Computed values

- Ta<sub>9</sub>W<sub>12</sub>SnBi in I4/mmm: DFT (r2SCAN) volumetric mass density 16.91 g/cc, E<sub>hull</sub> (compound itself excluded from the hull) 30 meV per atom, cohesive energy E<sub>c</sub> 7.59 eV atom⁻¹, total density of states (TDOS) at E<sub>F</sub> 0.47 per eV per atom
- Al<sub>8</sub>C<sub>3</sub>N<sub>4</sub> in R-3m: DFT (r2SCAN) volumetric mass density 3.10 g/cc, E<sub>hull</sub> (compound itself excluded from the hull) 116 meV per atom, cohesive energy E<sub>c</sub> 5.57 eV atom⁻¹, total density of states (TDOS) at E<sub>F</sub> 0.09 per eV per atom; vs lab value: density = 3.05 g/cm³